DFT results

| compound | case | theory | remark | result |
|---|---|---|---|---|
| single-layer MoS₂ encapsulated by one WS₂ layer on each side in an AbA CaC AbA sequence | sites lettered from the bottom, anions in capitals, strained to a common lattice | r2SCAN+rVV10 | not checked against measurements | E_VBM(Γ) − E_vac (top side) -5.516 eV; VBM weight on layer 1 from the bottom 26 %; VBM weight on layer 2 from the bottom 47 %; VBM weight on layer 3 from the bottom 26 %; E_CBM(K) − E_vac (top side) -4.417 eV; layer-projected weight of the conduction band minimum (CBM) on layer 1 from the bottom 0.00 % |
| AbA-BcB-CbC-BcB-stacked 4-layer MoS₂ | sites lettered from the bottom, anions in capitals | r2SCAN+rVV10 | not checked against measurements | E_VBM(Γ) − E_vac (top side) -5.558 eV; VBM weight on layer 1 from the bottom 10 %; VBM weight on layer 2 from the bottom 40 %; VBM weight on layer 3 from the bottom 40 %; VBM weight on layer 4 from the bottom 10 %; E_CBM(K) − E_vac (top side) -4.439 eV |
| stack of α-In2Se3-type Ga2Se3 (fourfold side up), α-In2Se3-type Ga2Se3 (fourfold side up) and α-In2Se3-type Ga2Se3 (fourfold side down) (bottom to top) in AcBbA BaCcB CaAbC stacking | sites lettered from the bottom, anions in capitals | rev-vdW-DF2 | not checked against measurements; rough, as the gap is nearly or fully closed | valence-band maximum (VBM) vs. vacuum above the slab -5.509 eV; conduction band edge E_c relative to the vacuum level on the upper side -5.535 eV |
| single-layer SnTe with the SnS-type structure | at -1% biaxial strain, relaxed from a polar start | r2SCAN+rVV10 | not checked against measurements | valence band maximum relative to the vacuum above (at 0.80 of the way from Γ to X) -4.046 eV; energy of the conduction band bottom at 0.83 of the Γ-to-Y line with the top-side vacuum level set to zero -3.307 eV |
| Janus WSSe (S-W-Se from bottom to top) on monolayer WSe₂ with AbA CaC stacking | sites lettered from the bottom, anions in capitals, strained to a common lattice | LDA | not checked against measurements | valence-band maximum (VBM) vs. vacuum above the slab -4.645 eV; conduction band edge E_c relative to the vacuum level on the upper side -3.628 eV |
| 5-layer stack of WS2 in AbA CaC BcB CaC AcA stacking | sites lettered from the bottom, anions in capitals | optB86b-vdW | not checked against measurements | valence-band maximum (VBM) vs. vacuum above the slab -5.343 eV; conduction band edge E_c relative to the vacuum level on the upper side -4.236 eV |
| AbC AcB-stacked antiparallel bilayer SnSe₂ | at -2% biaxial strain, sites lettered from the bottom, anions in capitals | rev-vdW-DF2 | not checked against measurements | valence-band maximum (VBM) vs. vacuum above the slab -5.884 eV; conduction band edge E_c relative to the vacuum level on the upper side -5.450 eV |
| 4-layer stack of InSe in AbbA BccB CaaC AbbA stacking | sites lettered from the bottom, anions in capitals | HSE06 on r2SCAN+rVV10 geometries | not checked against measurements | E_VBM relative to the top-surface vacuum level, at k = Γ + 0.11(K − Γ) -5.925 eV; VBM weight on layer 1 from the bottom 15 %; VBM weight on layer 2 from the bottom 36 %; VBM weight on layer 3 from the bottom 35 %; VBM weight on layer 4 from the bottom 14 %; E_CBM at Γ w.r.t. the vacuum above the top surface -4.420 eV |
| antiparallel bilayer of H-MoTe2 in AbA CbC stacking | sites lettered from the bottom, anions in capitals | rev-vdW-DF2 | not checked against measurements | valence-band maximum (VBM) vs. vacuum above the slab -5.088 eV; conduction band edge E_c relative to the vacuum level on the upper side -4.020 eV |
| bilayer of α-In2Se3-type Ga2S3 (fourfold side down) in AbBcA CbBaC stacking | sites lettered from the bottom, anions in capitals | rev-vdW-DF2 with spin-orbit coupling | not checked against measurements | valence band edge relative to the vacuum level above the top surface (at 0.31 of the distance from Γ to M) -6.957 eV; VBM weight on layer 1 from the bottom 0.00 %; VBM weight on layer 2 from the bottom 100 %; E_CBM at Γ w.r.t. the vacuum above the top surface -6.646 eV; layer-projected weight of the conduction band minimum (CBM) on layer 1 from the bottom 97 %; layer-projected weight of the conduction band minimum (CBM) on layer 2 from the bottom 3 % |
| a CuInP2S6-type monolayer of CuInP2S6 | at -4% biaxial strain, relaxed from a polar start, dipole pointing up | PBEsol with spin-orbit coupling | not checked against measurements | E_VBM(Γ) − E_vac (top side) -5.451 eV; E_CBM at Γ w.r.t. the vacuum above the top surface -3.651 eV |
| antiparallel bilayer of CdI2-type CaCl2 on InSe in AbbA BaC stacking | sites lettered from the bottom, anions in capitals, strained to a common lattice | optB86b-vdW | not checked against measurements | valence-band maximum (VBM) vs. vacuum above the slab -6.064 eV; conduction band edge E_c relative to the vacuum level on the upper side -4.514 eV |